| Formula | Case | Functional | Remark | Initial-state O 1s binding-energy shift (relative to its element's mean in the defect-free film) [eV] | Initial-state O 1s binding-energy shift (relative to the same atom without the defect) [eV] |
|---|---|---|---|---|---|
| a-InGaZnO (In:Ga:Zn = 1:4:1) | O atom (bonded to 3 Ga; 3.13 Å from the defect) at an O vacancy (charge 0; the missing O was bonded to 1 In and 2 Ga; nearest metals Ga at 1.8 Å, In at 1.8 Å, Ga at 2.6 Å, Ga at 3.3 Å and Ga at 3.3 Å) | r2SCAN meta-GGA | not checked against measurements; a learned potential made the glass; with the core hole its sign may differ | -0.34 | 0.02 |